Within r2SCAN meta-GGA, CuSnBi (space group P6₃mc) is found to have an E_f of 0.2 eV atom⁻¹.
InSH (space group P6̄m2) was studied in DFT (PBEsol), where its electronic DOS in a window of about ±0.2 eV centered on the Fermi energy equals 0.308 states/eV per atom and its mean carrier speed at the Fermi energy equals 5.387 10⁵ m/s.
CdSnBi₂ (space group I4̄2d) was studied in DFT-LDA, where its bulk modulus B equals 40 GPa.
Within DFT (PBEsol), Zn2HgSe2Te (space group Cm) (remark: doubtful: it relaxed to a cell whose proportions differ from the given one's by over 8%) is found to have a V/N of 26 Å³/atom.